Calculated properties

r2SCAN+rVV10 gives a free-standing (100) slab of antipolar orthorhombic (Pbca) HfO2 with 6 cation layers (indexed on a 10.0 × 5.2 × 5.0 Å cell, 1×2 cell, bare) (remark: the same calculation in HSE06 missed its lab check; the k-mesh can miss a band edge) an ionisation energy I from bulk E_v (mean of top and bottom faces) of 7.97 eV.